Calculated properties

* HfRu2Si2 (I4/mmm): HSE ΔH_f -0.93 eV atom⁻¹
* monoclinic Mg2HfTaN4 (magnesium hafnium tantalum nitride) (P2/m): SevenNet-0 (machine-learned potential) ΔH_f -1.29 eV atom⁻¹
* tetragonal NaBaP (sodium barium phosphide) (P4/nmm): GGA-PBEsol ΔH_f -0.78 eV atom⁻¹
* rhombohedral InFeB2O6 (R-3): GGA-PBEsol (remark: not the ground state) ΔH_f -1.95 eV atom⁻¹
* orthorhombic In3Al2NAs4 (Imm2): r²SCAN ΔH_f -0.46 eV atom⁻¹
* rhombohedral La2Al2Se (lanthanum aluminum selenide) (R-3m): HSE ΔH_f -1.26 eV atom⁻¹
* rhombohedral BaPdSi2 (barium palladium silicide) (R-3m): GGA-PBEsol ΔH_f -0.65 eV atom⁻¹
* hexagonal CrSnO2 (chromium tin oxide) (P6_3/mmc): DFT-LDA (remark: doubtful: it includes the strain energy of another functional's geometry) ΔH_f -1.67 eV atom⁻¹
* tetragonal ordered MnFe2Al1.5In1.5 (I4/mmm): GGA-PBEsol ΔH_f 0.09 eV atom⁻¹
* tetragonal KTlH2Br4 (I422): r²SCAN ΔH_f -0.98 eV atom⁻¹
* trigonal MgCd3Hg2S6 (magnesium cadmium mercury sulfide) (P3m1): GGA-PBEsol ΔH_f -0.62 eV atom⁻¹
* triclinic PdPtS4Cl4 (P-1): PET-OMAD-S+D3(BJ) (machine-learned potential) ΔH_f -0.49 eV atom⁻¹